DFT results

formula  system  functional  remark  log10(θ) at adsorption-desorption equilibrium for the intact molecule, 250 °C, reactions ignored
amorphous SiO2 with 4.1 OH per nm²  methoxo(methyl)bis(methylcyclopentadienyl)hafnium adsorbed on a full inhibitor layer of (dimethylamino)trimethylsilane (bound by SiMe3(NMe2) + H* → SiC3H9* + C2H7N; 2.8 per nm²), less one molecule per cell,, 1.45 nm² cell, gas at 10 Pa  transition-state theory on rev-vdW-DF2//r2SCAN+rVV10  not checked against measurements; one patch of a glass that a learned potential made; the slab has a lower form; with estimated vibrations  -7.5